We ran HSE on vacant O site in amorphous InGaZnO4 (3 K/ps quench) (remark: a learned potential made the glass; not checked against measurements) and found that its site-to-site spread (SD) of the lowest single-jump vacancy barrier, q = +2 is 0.40 eV.